DFT results

| Formula | Symmetry | Case | Method | Remark | Result |
|---|---|---|---|---|---|
| NbSnS4 | - | sheet | PBEsol | - | electron work function 6.1 eV |
| C | - | two-dimensional crystal, uniaxially strained in-plane by +0.5%, normal to a shortest lattice vector | MACE-MPA-0 (machine-learned potential) | without LO-TO splitting | maximum zone-center phonon frequency (no LO-TO splitting) 1220 cm-1 |
| ScTaO4 | Cmc2_1 | - | SevenNet-l3i5 (machine-learned potential) | - | average volume per atom 13 A^3/atom |
| VMoN2 | P-3m1 | - | MACE-MPA-0 (machine-learned potential) | - | average volume per atom 10 A^3/atom |